Simulation summary

methylated amorphous SiO$_{2}$ as a model for SiOCH, with 2.8 Si–CH$_{3}$ nm⁻² and 1.4 OH nm⁻², PH3 adsorbed, 1.45 nm² cell
functional: transition-state theory on rev-vdW-DF2//r²SCAN+rVV10
remark: not checked against measurements; one patch of a glass that a learned potential made; the slab may have a lower form
activation energy for molecular desorption from the Arrhenius equation at 250 °C: 0.29 eV
log10 of the molecular desorption rate constant in s⁻¹ at 150 °C: 10.9
log10 of the molecular desorption rate constant in s⁻¹ at 250 °C: 11.6
log10 of the molecular desorption rate constant in s⁻¹ at 350 °C: 12.1
log10 of the molecular desorption rate constant in s⁻¹ at 450 °C: 12.4